Calculated properties

r²SCAN run on HgZn3Se2Te2 (R3m), In substituting for Zn (site 2 of 3), 1 in 12 finished: a = 4.283 angstrom, c-axis length = 42.09 angstrom, average distance from the impurity site to the 4 nearest atoms = 2.769 angstrom, volume change per atom = 2.465 %
GGA-PBEsol run on corundum-type indium sulphide, substitutional selenium on the indium site (Se(In)), Se doping level: 6.25% finished: a = 6.577 angstrom, c-axis length = 17.65 angstrom, average distance from the impurity site to the 6 nearest atoms = 2.583 angstrom, volume change per atom = 0.361 %
r²SCAN run on MgYAg6 (C2/m, #12), substitutional tantalum on the yttrium site (Ta(Y)), site fraction 1/4 finished: a = 9.384 angstrom, b = 4.164 angstrom, c-axis length = 8.395 angstrom, average distance from the impurity site to the 12 nearest atoms = 2.909 angstrom, volume change per atom = -2.217 %
r²SCAN run on HfZrN2 (P-6m2) finished: a = 3.164 angstrom, c-axis length = 5.459 angstrom
r²SCAN run on zircon-type ScAsO4 (I41/amd) finished: a = 6.743 angstrom, c-axis length = 6.144 angstrom, mass density = 4.371 g/cm^3, average distance from each atom to its closest neighbor = 1.769 angstrom, minimum interatomic distance = 1.693 angstrom [experiment: a = 6.71, c = 6.113 Å (zircon)]
r²SCAN run on B2 PdCu (Pm-3m), Zr substituting for Pd, 1 in 16 finished: a = 2.993 angstrom, average distance from the impurity site to the 8 nearest atoms = 2.672 angstrom, volume change per atom = 1.346 %
r²SCAN run on Ba3Al5 (P63/mmc, #194), substitutional indium on the aluminum site (In(Al)) (3-fold site), site fraction 1/20 finished: a = 6.040 angstrom, c-axis length = 14.95 angstrom, average distance from the impurity site to the 3 nearest atoms = 2.869 angstrom, volume change per atom = 0.698 %
r²SCAN run on YAl6 (P4/nbm, #125) finished: a = 5.862 angstrom, c-axis length = 7.861 angstrom
GGA-PBEsol run on GdFeSi (P4/nmm, #129), substitutional germanium on the silicon site (Ge(Si)), site fraction 1/8 finished: a = 3.999 angstrom, c-axis length = 6.554 angstrom, average distance from the impurity site to the 4 nearest atoms = 2.381 angstrom, volume change per atom = 0.453 %
r²SCAN run on Na2CdSnBr6 (R3, #146) finished: a = 7.327 angstrom, c-axis length = 19.87 angstrom
r²SCAN run on ZrAuGe2 (C2/m), Hg substituting for Au, 1 in 8 finished: a = 5.525 angstrom, b = 5.526 angstrom, c-axis length = 9.952 angstrom, average distance from the impurity site to the 8 nearest atoms = 2.813 angstrom, volume change per atom = 0.714 %
r²SCAN run on LiCa2NTe (P4/mmm) finished: a = 4.888 angstrom, c-axis length = 4.270 angstrom